- S at the Σ3 (112)[1-10] symmetric tilt grain boundary in bcc Mo, most stable interstitial site, one solute atom per 0.73 nm²: r2SCAN (remark: this method missed its lab check) segregation energy from a substitutional site in bulk Mo (negative if bound) 0.26 eV
- Sn segregated to the coincidence interface between Mo(110) and TiN(001), 1 solute per 0.84 nm², 12:10 surface unit cell match, twist angle 26.2°, TiN strain -1.9% and -4.1%: r2SCAN (remark: not checked against measurements; an idealized interface, with no sites tried inside the TiN) segregation energy from a substitutional site in bulk Mo (negative if bound) (most stable site) -0.57 eV